Calculations on Ge (111) with a TiPdGe overlayer with r2SCAN with HSE06 band edges (remark: this method failed its lab check) yield a φBn of 0.67 eV and a φBp of -0.02 eV.

With r2SCAN with HSE06 band edges, we obtain for InGaAs2 (110) with a NbO overlayer (remark: this method failed its lab check) a φBn of -0.28 eV and a φBp of 0.80 eV.

Calculations on monolayer phosphorene on an Ag (111) electrode with r2SCAN+rVV10 with HSE06 band edges (remark: this method failed a lab check: a barrier's change between two contacts, against spectra) yield a φBn of 0.445 eV and a φBp of 1.072 eV.

With r2SCAN with HSE06 band edges, we obtain for ScNi2Ga on O-terminated diamond(001) (remark: this method failed its lab check) a φBn of 3.36 eV and a φBp of 1.94 eV.

With r2SCAN with HSE06 band edges, we obtain for Cr3Si on GaN(000-1) (remark: this method failed its lab check) a φBn of 0.65 eV and a φBp of 2.50 eV.

With r2SCAN with HSE06 band edges, we obtain for HfGa3 on GaN(0001) (remark: this method failed its lab check) a φBn of 0.02 eV and a φBp of 3.13 eV.

Calculations on Eu on diamond(001) with r2SCAN with HSE06 band edges (remark: this method failed its lab check) yield a φBn of 4.21 eV and a φBp of 1.08 eV.

Calculations on CdSe (10-10) with a Ti overlayer with r2SCAN with HSE06 band edges (remark: this method failed a lab check: a barrier's change between two contacts on one III–V crystal; this method failed a lab check: a barrier's change between two nitrides or other such compounds on Si or Ge) yield a φBn of -0.28 eV and a φBp of 1.70 eV.

With r2SCAN with HSE06 band edges, we obtain for AlGaN2 (0001) with a Ho overlayer (remark: this method failed its lab check; 4f levels left out) a φBn of 1.18 eV and a φBp of 3.00 eV.

With r2SCAN with HSE06 band edges, we obtain for AlN (10-10) with a Sb overlayer (remark: this method failed its lab check) a φBn of 2.41 eV and a φBp of 3.20 eV.

With r2SCAN with HSE06 band edges, we obtain for Si (110) with a V3Si overlayer, with segregated C (remark: this method failed its lab check) a φBn of 0.33 eV and a φBp of 0.79 eV.

With r2SCAN+rVV10 with HSE06 band edges, we obtain for tetragonal Ta5Ge3 (110)/tetragonal InGaSb2 (100) [zincblende (110)] (remark: this method failed a lab check: a barrier's change between two metals on one substrate) a φBn of -0.10 eV and a φBp of 0.21 eV.

Calculations on Cr(110) on HfO2(101) (tetragonal zirconia structure) with r2SCAN+rVV10 with HSE06 band edges yield a φBn of 2.00 eV.

With r2SCAN with HSE06 band edges, we obtain for YCu2 on N-terminated diamond(001) (remark: this method failed its lab check) a φBn of 3.32 eV and a φBp of 1.97 eV.

With r2SCAN+rVV10 with HSE06 band edges, we obtain for cubic Co2MnAl (100)/cubic SrS (100) (remark: this method failed a lab check: a barrier's change between two metals on one substrate) a φBn of 0.71 eV and a φBp of 2.71 eV.

Calculations on cubic MgAu (100)/cubic Ca2Ta2O7 (100) with r2SCAN+rVV10 with HSE06 band edges (remark: this method failed a lab check: a barrier's change between two metals on one substrate) yield a φBn of 0.49 eV and a φBp of 3.22 eV.

With r2SCAN with HSE06 band edges, we obtain for AlGaN2 (000-1) with a ZrGa overlayer (remark: this method failed its lab check) a φBn of 2.05 eV and a φBp of 2.14 eV.

Calculations on I4/m Ti5Se4(100) on F-43m VFeSb(110) with r2SCAN+rVV10 with HSE06 band edges (remark: this method failed a lab check: a barrier's change between two metals on one substrate) yield a φBn of 0.74 eV and a φBp of 0.71 eV.

Calculations on Fm-3m LaTe(100) on Cc Ga2Se3(010) with r2SCAN+rVV10 with HSE06 band edges (remark: this method failed a lab check: a barrier's change between two metals on one substrate) yield a φBn of 0.49 eV and a φBp of 1.57 eV.

Calculations on Hf on N-terminated diamond(111) with r2SCAN with HSE06 band edges (remark: this method failed its lab check) yield a φBn of 3.30 eV and a φBp of 2.00 eV.

With r2SCAN+rVV10 with HSE06 band edges, we obtain for monolayer WSe2 on a PtTe electrode (remark: this method failed a lab check: a barrier's change between two contacts, against spectra) a φBn of 1.25 eV and a φBp of 0.499 eV.

With r2SCAN+rVV10 with HSE06 band edges, we obtain for hexagonal NiSb (0001)/monoclinic LaNbO4 (22-1) (remark: this method failed a lab check: a barrier's change between two metals on one substrate) a φBn of 1.14 eV and a φBp of 4.12 eV.

With r2SCAN+rVV10 with HSE06 band edges, we obtain for Pm-3m CuAu3(100) on Pm-3m BaSnO3(100) (remark: this method failed a lab check: a barrier's change between two metals on one substrate) a φBn of -0.05 eV and a φBp of 2.64 eV.

Calculations on hexagonal Ti (10-10)/orthorhombic Si2CN4 (100) with r2SCAN+rVV10 with HSE06 band edges (remark: this method failed a lab check: a barrier's change between two metals on one substrate) yield a φBn of 2.79 eV and a φBp of 2.98 eV.